First-principles data

* Cu3Al (Pmmn), free-standing 0.64 nm diameter [001] nanowire, with the a axis shorter than b, 12 atoms per repeat, as Al3Cu9, 300 K, current along the wire: RPBE on rescaled r2SCAN geometries (remark: not checked against measurements; partly reconstructed from the ideal cut) ballistic conductance G<sub>b</sub> with E<sub>F</sub> shifted by -0.2 eV 3.06 G₀, ballistic conductance G<sub>b</sub> with E<sub>F</sub> shifted by -0.1 eV 3.64 G₀, ballistic conductance G<sub>b</sub> with E<sub>F</sub> shifted by +0.1 eV 2.99 G₀, ballistic conductance G<sub>b</sub> with E<sub>F</sub> shifted by +0.2 eV 3.84 G₀
* Ti (P6<sub>3</sub>/mmc, #194), unsupported nanowire of diameter 1.16 nm with its axis along [2-1-10], made, 18 atoms per repeat, 300 K, current along the wire: r2SCAN meta-GGA (remark: not checked against measurements; partly reconstructed from the ideal cut; a lower magnetic state may have been missed; magnetic here, unlike the bulk, perhaps spuriously) ballistic conductance G<sub>b</sub> with E<sub>F</sub> shifted by -0.2 eV 9.35 G₀, ballistic conductance G<sub>b</sub> with E<sub>F</sub> shifted by -0.1 eV 9.74 G₀, ballistic conductance G<sub>b</sub> with E<sub>F</sub> shifted by +0.1 eV 8.00 G₀, ballistic conductance G<sub>b</sub> with E<sub>F</sub> shifted by +0.2 eV 8.70 G₀
* intermetallic Pd<sub>2</sub>Al<sub>3</sub> (P-3m1, #164), unsupported nanowire of diameter 1.25 nm with its axis along [0001], made, 40 atoms per repeat, as Al24Pd16, 300 K, current along the wire: PBEsol on rescaled r2SCAN geometries (remark: not checked against measurements) ballistic conductance 7.92 G₀, Sharvin conductance per unit cross section G<sub>Sh</sub>/A 0.500 ×10¹⁵ S/m², ballistic conductance per unit area relative to bulk 1.09, conductivity normalised by its bulk value at the same constant τ 0.761
* MoSi2 (I4/mmm), free-standing 2 nm diameter [110] nanowire, 106 atoms per repeat, as Mo36Si70, 300 K, current along the wire: PBEsol on rescaled r2SCAN geometries (remark: not checked against measurements; functionals differ widely on its moments; its moments gain little, and may vanish with more k-points; the k-mesh may miscount a channel) ballistic conductance 9.16 G₀, Sharvin conductance per unit cross section G<sub>Sh</sub>/A 0.228 ×10¹⁵ S/m², ballistic conductance per unit area relative to bulk 1.87, conductivity normalised by its bulk value at the same constant τ 0.871
* Ag (Fm-3m), free-standing 2.29 nm diameter [110] nanowire, 69 atoms per repeat, 300 K, current along the wire: RPBE on rescaled r2SCAN geometries (remark: not checked against measurements) ballistic conductance 47.8 G₀, Sharvin conductance per unit cross section G<sub>Sh</sub>/A 0.856 ×10¹⁵ S/m², ballistic conductance per unit area relative to bulk 0.988, conductivity normalised by its bulk value at the same constant τ 0.909
* intermetallic Ni<sub>2</sub>Al<sub>3</sub> (P-3m1, #164), unsupported nanowire of diameter 1.08 nm with its axis along [2-1-10], made, 27 atoms per repeat, as Al16Ni11, 300 K, current along the wire: RPBE on rescaled r2SCAN geometries (remark: not checked against measurements) ballistic conductance 6.18 G₀, Sharvin conductance per unit cross section G<sub>Sh</sub>/A 0.509 ×10¹⁵ S/m², ballistic conductance per unit area relative to bulk 0.883, conductivity normalised by its bulk value at the same constant τ 0.493
* Re (P6<sub>3</sub>/mmc, #194), unsupported nanowire of diameter 0.45 nm with its axis along [2-1-10], made, 3 atoms per repeat, 300 K, current along the wire: RPBE on rescaled r2SCAN geometries (remark: not checked against measurements; functionals differ widely on its moments) ballistic conductance 4.02 G₀, Sharvin conductance per unit cross section G<sub>Sh</sub>/A 1.91 ×10¹⁵ S/m², ballistic conductance per unit area relative to bulk 1.74, conductivity normalised by its bulk value at the same constant τ 1.46
* titanium silicide (TiSi<sub>2</sub>) (Cmcm, #63), unsupported nanowire of diameter 1.36 nm with its axis along [100], made, 36 atoms per repeat, as Ti12Si24, 300 K, current along the wire: RPBE on rescaled r2SCAN geometries (remark: not checked against measurements; functionals differ widely on its moments; its moments gain little, and may vanish with more k-points) ballistic conductance G<sub>b</sub> with E<sub>F</sub> shifted by -0.2 eV 8.05 G₀, ballistic conductance G<sub>b</sub> with E<sub>F</sub> shifted by -0.1 eV 9.11 G₀, ballistic conductance G<sub>b</sub> with E<sub>F</sub> shifted by +0.1 eV 6.81 G₀, ballistic conductance G<sub>b</sub> with E<sub>F</sub> shifted by +0.2 eV 6.80 G₀
* Cu2Al3 (P-3m1), free-standing 1.06 nm diameter [2-1-10] nanowire, 25 atoms per repeat, as Al15Cu10, 300 K, current along the wire: PBEsol on rescaled r2SCAN geometries (remark: not checked against measurements; run without spin, though it may be magnetic) ballistic conductance 7.29 G₀, Sharvin conductance per unit cross section G<sub>Sh</sub>/A 0.638 ×10¹⁵ S/m², ballistic conductance per unit area relative to bulk 1.10, conductivity normalised by its bulk value at the same constant τ 0.824
* zirconium nitride (ZrN) (Fm-3m, #225), unsupported nanowire of diameter 0.45 nm with its axis along [100], made, 6 atoms per repeat, as Zr3N3, 300 K, current along the wire: RPBE on rescaled r2SCAN geometries (remark: not checked against measurements; run without spin, though it may be magnetic) ballistic conductance 1.47 G₀, Sharvin conductance per unit cross section G<sub>Sh</sub>/A 0.715 ×10¹⁵ S/m², ballistic conductance per unit area relative to bulk 0.694, conductivity normalised by its bulk value at the same constant τ 0.324
* rhodium silicide (RhSi) (P2<sub>1</sub>3, #198), unsupported nanowire of diameter 1.69 nm with its axis along [100], made, 82 atoms per repeat, as Rh41Si41, 300 K, current along the wire: RPBE on rescaled r2SCAN geometries (remark: not checked against measurements; partly reconstructed from the ideal cut) ballistic conductance 2.85 G₀, Sharvin conductance per unit cross section G<sub>Sh</sub>/A 0.0959 ×10¹⁵ S/m², ballistic conductance per unit area relative to bulk 0.939, conductivity normalised by its bulk value at the same constant τ 0.350
* intermetallic Pt<sub>2</sub>Al<sub>3</sub> (P-3m1, #164), unsupported nanowire of diameter 0.44 nm with its axis along [0001], made, 5 atoms per repeat, as Al3Pt2, 300 K, current along the wire: RPBE on rescaled r2SCAN geometries (remark: not checked against measurements; very sensitive to the Fermi level) ballistic conductance G<sub>b</sub> with E<sub>F</sub> shifted by -0.2 eV 1.97 G₀, ballistic conductance G<sub>b</sub> with E<sub>F</sub> shifted by -0.1 eV 1.85 G₀, ballistic conductance G<sub>b</sub> with E<sub>F</sub> shifted by +0.1 eV 1.03 G₀, ballistic conductance G<sub>b</sub> with E<sub>F</sub> shifted by +0.2 eV 1.58 G₀
* intermetallic Al<sub>3</sub>Ir (P6<sub>3</sub>/mmc, #194), unsupported nanowire of diameter 0.43 nm with its axis along [2-1-10], made, 4 atoms per repeat, as Al3Ir, 300 K, current along the wire: PBEsol + non-self-consistent spin-orbit coupling on rescaled r2SCAN geometries (remark: not checked against measurements; run without spin, though it may be magnetic) ballistic conductance G<sub>b</sub> with E<sub>F</sub> shifted by -0.2 eV 1.48 G₀, ballistic conductance G<sub>b</sub> with E<sub>F</sub> shifted by -0.1 eV 1.13 G₀, ballistic conductance G<sub>b</sub> with E<sub>F</sub> shifted by +0.1 eV 2.00 G₀, ballistic conductance G<sub>b</sub> with E<sub>F</sub> shifted by +0.2 eV 1.97 G₀
* intermetallic Al<sub>3</sub>Hf (I4/mmm, #139), unsupported nanowire of diameter 0.62 nm with its axis along [100], made, D022 structure, 7 atoms per repeat, as Al5Hf2, 300 K, current along the wire: PBEsol + non-self-consistent spin-orbit coupling on rescaled r2SCAN geometries (remark: not checked against measurements; run without spin, though it may be magnetic) ballistic conductance G<sub>b</sub> with E<sub>F</sub> shifted by -0.2 eV 1.34 G₀, ballistic conductance G<sub>b</sub> with E<sub>F</sub> shifted by -0.1 eV 1.44 G₀, ballistic conductance G<sub>b</sub> with E<sub>F</sub> shifted by +0.1 eV 3.09 G₀, ballistic conductance G<sub>b</sub> with E<sub>F</sub> shifted by +0.2 eV 3.25 G₀
* tantalum nitride (Ta<sub>2</sub>N) (P-3m1, #164), unsupported nanowire of diameter 0.65 nm with its axis along [0001], made, 12 atoms per repeat, as Ta8N4, 300 K, current along the wire: PBEsol + non-self-consistent spin-orbit coupling on rescaled r2SCAN geometries (remark: not checked against measurements; run without spin, though it may be magnetic) ballistic conductance 1.34 G₀, Sharvin conductance per unit cross section G<sub>Sh</sub>/A 0.319 ×10¹⁵ S/m², ballistic conductance per unit area relative to bulk 0.371, conductivity normalised by its bulk value at the same constant τ 0.0505
* ZrSi2 (Cmcm), free-standing 0.59 nm diameter [100] nanowire, 6 atoms per repeat, as Zr2Si4, 300 K, current along the wire: r2SCAN meta-GGA (remark: not checked against measurements; magnetic here, unlike the bulk, perhaps spuriously) ballistic conductance 1.56 G₀, Sharvin conductance per unit cross section G<sub>Sh</sub>/A 0.443 ×10¹⁵ S/m², ballistic conductance per unit area relative to bulk 1.33, conductivity normalised by its bulk value at the same constant τ 1.09, G↑/(G↑ + G↓) in the ballistic limit (↑ = majority spin) 35 %
* PtAl2 (Fm-3m), free-standing 0.56 nm diameter [110] nanowire, 6 atoms per repeat, as Al4Pt2, 300 K, current along the wire: RPBE on rescaled r2SCAN geometries (remark: not checked against measurements; partly reconstructed from the ideal cut; very sensitive to the Fermi level) ballistic conductance G<sub>b</sub> with E<sub>F</sub> shifted by -0.2 eV 1.18 G₀, ballistic conductance G<sub>b</sub> with E<sub>F</sub> shifted by -0.1 eV 1.25 G₀, ballistic conductance G<sub>b</sub> with E<sub>F</sub> shifted by +0.1 eV 3.45 G₀, ballistic conductance G<sub>b</sub> with E<sub>F</sub> shifted by +0.2 eV 2.27 G₀
* intermetallic Mo<sub>3</sub>Al (Pm-3n, #223), unsupported nanowire of diameter 0.74 nm with its axis along [111], made, 24 atoms per repeat, as Al6Mo18, 300 K, current along the wire: PBEsol + non-self-consistent spin-orbit coupling on rescaled r2SCAN geometries (remark: not checked against measurements; functionals differ widely on its moments) ballistic conductance 3.64 G₀, Sharvin conductance per unit cross section G<sub>Sh</sub>/A 0.673 ×10¹⁵ S/m², ballistic conductance per unit area relative to bulk 1.36, conductivity normalised by its bulk value at the same constant τ 1.04
* palladium silicide (PdSi) (Pnma, #62), unsupported nanowire of diameter 0.64 nm with its axis along [100], made, 12 atoms per repeat, as Pd6Si6, 300 K, current along the wire: PBEsol on rescaled r2SCAN geometries (remark: not checked against measurements) ballistic conductance G<sub>b</sub> with E<sub>F</sub> shifted by -0.2 eV 2.11 G₀, ballistic conductance G<sub>b</sub> with E<sub>F</sub> shifted by -0.1 eV 1.93 G₀, ballistic conductance G<sub>b</sub> with E<sub>F</sub> shifted by +0.1 eV 1.02 G₀, ballistic conductance G<sub>b</sub> with E<sub>F</sub> shifted by +0.2 eV 1.00 G₀
* osmium silicide (OsSi) (Pm-3m, #221), unsupported nanowire of diameter 1.18 nm with its axis along [110], made, 36 atoms per repeat, as Os18Si18, 300 K, current along the wire: PBEsol + non-self-consistent spin-orbit coupling on rescaled r2SCAN geometries (remark: not checked against measurements; functionals differ widely on its moments; its moments gain little, and may vanish with more k-points) ballistic conductance G<sub>b</sub> with E<sub>F</sub> shifted by -0.2 eV 6.02 G₀, ballistic conductance G<sub>b</sub> with E<sub>F</sub> shifted by -0.1 eV 7.09 G₀, ballistic conductance G<sub>b</sub> with E<sub>F</sub> shifted by +0.1 eV 7.03 G₀, ballistic conductance G<sub>b</sub> with E<sub>F</sub> shifted by +0.2 eV 5.91 G₀
* intermetallic Al<sub>3</sub>Ti (I4/mmm, #139), unsupported nanowire of diameter 0.43 nm with its axis along [001], made, D022 structure, 8 atoms per repeat, as Al6Ti2, 300 K, current along the wire: r2SCAN meta-GGA (remark: not checked against measurements; partly reconstructed from the ideal cut; magnetic here, unlike the bulk, perhaps spuriously; another spin state competes) ballistic conductance 2.00 G₀, Sharvin conductance per unit cross section G<sub>Sh</sub>/A 1.06 ×10¹⁵ S/m², ballistic conductance per unit area relative to bulk 2.12, conductivity normalised by its bulk value at the same constant τ 3.94, G↑/(G↑ + G↓) in the ballistic limit (↑ = majority spin) 25 %
* intermetallic Nb<sub>3</sub>Al (Pm-3n, #223), unsupported nanowire of diameter 0.77 nm with its axis along [111], made, 24 atoms per repeat, as Al6Nb18, 300 K, current along the wire: RPBE on rescaled r2SCAN geometries (remark: not checked against measurements; functionals differ widely on its moments) ballistic conductance 4.92 G₀, Sharvin conductance per unit cross section G<sub>Sh</sub>/A 0.801 ×10¹⁵ S/m², ballistic conductance per unit area relative to bulk 0.796, conductivity normalised by its bulk value at the same constant τ 0.783, G↑/(G↑ + G↓) in the ballistic limit (↑ = majority spin) 38 %
* cobalt silicide (CoSi<sub>2</sub>) (Fm-3m, #225), unsupported nanowire of diameter 1.94 nm with its axis along [110], made, 89 atoms per repeat, as Co30Si59, 300 K, current along the wire: RPBE on rescaled r2SCAN geometries (remark: not checked against measurements) ballistic conductance G<sub>b</sub> with E<sub>F</sub> shifted by -0.2 eV 26.6 G₀, ballistic conductance G<sub>b</sub> with E<sub>F</sub> shifted by -0.1 eV 24.3 G₀, ballistic conductance G<sub>b</sub> with E<sub>F</sub> shifted by +0.1 eV 23.4 G₀, ballistic conductance G<sub>b</sub> with E<sub>F</sub> shifted by +0.2 eV 23.7 G₀
* HfN (Fm-3m), free-standing 0.61 nm diameter [111] nanowire, 20 atoms per repeat, as Hf10N10, 300 K, current along the wire: PBEsol on rescaled r2SCAN geometries (remark: not checked against measurements; partly reconstructed from the ideal cut; another spin state competes) ballistic conductance G<sub>b</sub> with E<sub>F</sub> shifted by -0.2 eV 0.494 G₀, ballistic conductance G<sub>b</sub> with E<sub>F</sub> shifted by -0.1 eV 0.227 G₀, ballistic conductance G<sub>b</sub> with E<sub>F</sub> shifted by +0.1 eV 0.362 G₀, ballistic conductance G<sub>b</sub> with E<sub>F</sub> shifted by +0.2 eV 0.779 G₀
* intermetallic ScAl (Pm-3m, #221), unsupported nanowire of diameter 1.32 nm with its axis along [100], made, 24 atoms per repeat, as Al12Sc12, 300 K, current along the wire: PBEsol on rescaled r2SCAN geometries (remark: not checked against measurements) ballistic conductance G<sub>b</sub> with E<sub>F</sub> shifted by -0.2 eV 8.41 G₀, ballistic conductance G<sub>b</sub> with E<sub>F</sub> shifted by -0.1 eV 8.75 G₀, ballistic conductance G<sub>b</sub> with E<sub>F</sub> shifted by +0.1 eV 8.31 G₀, ballistic conductance G<sub>b</sub> with E<sub>F</sub> shifted by +0.2 eV 6.86 G₀